DFT results

[PBEsol] Zr4CN (I41md), (110) surface, 8.1 Å film: calculated E_gap = 0.00 eV
[HSE06] Bi2LaO4I (P4/mmm, no. 123), Xe(i)^{0}, cell size N_atoms = 32: calculated largest gap near EF = 0.653 eV, calculated E_gap (HOMO-LUMO) = 0.653 eV
[RPA@r2SCAN] V3TiB4 (Cm, no. 8): heat of formation = -0.84 eV atom⁻¹
[MACE-MPA-0 (machine-learned potential)] Zn3Zr3N (Fd-3m, no. 227), Sb(Zn) (12-fold site), 1/12 substitution: energy of substitution = 0.02 eV